DFT results

HfO<sub>2</sub>:Ca (Pca2₁, 3.12% cation-site substitution, 1.56% of O sites vacant for charge balance), (001) film at -1% biaxial strain, one quasi-random Hf31CaO63 cell, uniform polarization reversal with the polar and spacer layers swapping roles by LDA (remark: not checked against measurements) -> switching barrier 72.3 meV per formula unit, energy of the reversed state relative to the start, with the dopants left in place 23.0 meV per formula unit, spontaneous polarization (half the charge switched along c) 55.1 μC/cm²
Hf<sub>0.5</sub>Zr<sub>0.5</sub>O<sub>2</sub>:Al (Pca2₁, 6.25% cation-site substitution, 1.56% of O sites vacant for charge balance), stress-free, one quasi-random Hf15Zr15Al2O63 cell, uniform polarization reversal with the polar and spacer layers swapping roles by HSE06 on r2SCAN+rVV10 geometries (remark: not checked against measurements) -> switching barrier 40.6 meV per formula unit
HfO<sub>2</sub>:Lu (Pca2₁, 18.8% cation-site substitution, 4.69% of O sites vacant for charge balance), stress-free, one quasi-random Hf26Lu6O61 cell, lowest unconstrained path found for polarization reversal in 32 formula units by HSE06 on r2SCAN+rVV10 geometries (remark: not checked against measurements; the polar phase is strongly distorted; a more distorted form of the stress-free polar phase is lower) -> switching barrier 64.4 meV per formula unit
Si-doped polar orthorhombic Hf<sub>0.5</sub>Zr<sub>0.5</sub>O<sub>2</sub> (Pca2₁) with Si on 6.25% of cation sites, stress-free, one quasi-random Hf15Zr15Si2O64 cell, uniform polarization reversal with the polar and spacer layers swapping roles by HSE06 on r2SCAN+rVV10 geometries (remark: not checked against measurements; may be too low, as this method's own top may lie elsewhere; another path to the same state is lower) -> switching barrier 12.2 meV per formula unit